Crystal	Case	Functional	Remark	Zn 1s binding energy shift in the initial-state approximation, relative to the Zn mean in the pristine film [eV]	Zn 1s binding energy shift without final-state effects, relative to the same atom in the absence of the defect [eV]
non-crystalline InGaZnO4	Zn atom (bonded to 4 O; 2.34 Å from the defect) at interstitial H (charge +1; as a hydroxyl; nearest metals Zn at 2.3 Å, In at 2.5 Å, Zn at 2.6 Å, Ga at 2.6 Å and Zn at 2.8 Å)	DFT (r2SCAN)	not checked against measurements; a learned potential made the glass; without the cell's charged background, about 0.2 eV higher per unit of positive charge; with the core hole its sign may differ	0.32	0.22